Simulation summary

amorphous InGaZnO4 of low density (4.75 g/cm³), O atom (bonded to 1 In and 2 Ga; 3.07 Å from the defect) at interstitial H (charge +1; as a hydroxyl; nearest metals Ga at 2.4 Å, In at 2.7 Å, Ga at 3.3 Å, Zn at 3.5 Å and Ga at 3.7 Å)
functional: r2SCAN meta-GGA
remark: not checked against measurements; a learned potential made the glass; without the cell's charged background, about 0.2 eV higher per unit of positive charge; with the core hole its sign may differ
initial-state contribution to the O 1s binding energy shift from the average over O atoms in the defect-free film: -0.21 eV
O 1s binding energy shift without final-state effects, relative to the same atom in the absence of the defect: 0.04 eV